Simulation summary

- a-InGaZnO (In:Ga:Zn = 1:3:6), metal with a share of the trapped electrons at an O vacancy (charge 0): HSE06 on r2SCAN geometries (remark: such values missed their lab check; a learned potential made the glass; some sites may ionize in a larger cell; some sites include a lasting rearrangement of the glass) magnitude of the ⁷¹Ga quadrupole coupling constant C_Q, averaged over 19 sites where the metal is Ga 22.4 MHz, minimum absolute ⁷¹Ga quadrupolar coupling constant C_Q among 19 sites where that atom is Ga 5.7 MHz, max abs(C_Q) of ⁷¹Ga for 19 sites with Ga as that atom 58.2 MHz, standard deviation (1σ) of the magnitude of the ⁷¹Ga quadrupolar coupling constant C_Q over 19 sites where that atom is Ga 11.4 MHz